Computed values

Formula & Space group & Theory & Mean atomic volume [A^3/atom] \\
\hline
tetragonal SrCuTiO$_{4}$ & I4mm, #107 & SevenNet-0 (machine-learned potential) & 12.0 \\